First-principles data

| crystal | symmetry | case | theory | remark | result |
|---|---|---|---|---|---|
| VMo$_3$Te$_5$S$_3$ | Pm | - | PET-MAD-S 1.6 (machine-learned potential) | doubtful: it includes the strain energy of another functional's geometry | mixing energy relative to VMo$_3$Te$_8$ and VMo$_3$S$_8$ in the Pm structure 10.03 meV atom⁻¹ |
| Zn$_3$Ga$_2$O$_6$ | Cm | - | DFT-LDA | - | mean atomic volume 10.9 A^3/atom |
| MoP | P3m1 | As$_{P}$ center, 1 out of 18 | DFT-LDA | doubtful: it includes the strain energy of another functional's geometry | substitutional energy 1.06 eV |
| Co3Pd | Imm2 | (100) surface, 5.1 Å film | SevenNet-l3i5 (machine-learned potential) | - | surface energy γ 2.23 J m-2 |
| α-GeTe | - | neutral Te$_{Ge}$ center, 32-atom supercell at -1.6% equibiaxial strain parallel to (0001), Te-rich growth conditions | PW91 | doubtful: it includes the strain energy of another functional's geometry | E$_f$ 1.23 eV |
| Hf2ZrS4Se2 | C2/m | neutral Hf interstitial, 27-atom cell, from the pure elements | PET-OMAD-S+D3(BJ) (machine-learned potential) | - | E$_f$ -1.83 eV |
| TiSnS$_4$ | Imma | (110) face, 10.2 Å slab | DFT-LDA | - | EA 5.63 eV |
| MgPbO$_2$ | P4mm | sheet, thickness 1 layer | DFT-LDA | doubtful | EA 2.41 eV |
| FeB-type TiSi | - | (010) face, 7.2 Å slab | DFT (PBEsol) | - | mean nearest-neighbour distance 2.435 Å; z$_{max}$ − z$_{min}$ of the slab's atomic positions 5.629 Å; minimum nearest-neighbour distance 2.349 Å |
| AlAs | - | (110) face, 14.1 Å slab | DFT (PBEsol) | - | mean nearest-neighbour distance 2.445 Å; z$_{max}$ − z$_{min}$ of the slab's atomic positions 12.51 Å; minimum nearest-neighbour distance 2.425 Å |
| TiAl$_2$ | Cmmm | (010) face, 6.0 Å slab | SevenNet-l3i5 (machine-learned potential) | - | surface energy γ 1.52 J m-2 |
| SbPO$_5$ | C2/c | Cl$_{O}$ center (site 3 of 3), 1 out of 20 | DFT-LDA | - | cell parameter a 6.776 Å; unit-cell edge length b 8.408 Å; lattice constant c 7.123 Å; ⟨d$_{NN}$⟩ at the dopant site 2.019 Å; atomic volume change ΔΩ/Ω$_0$ 6.349 % |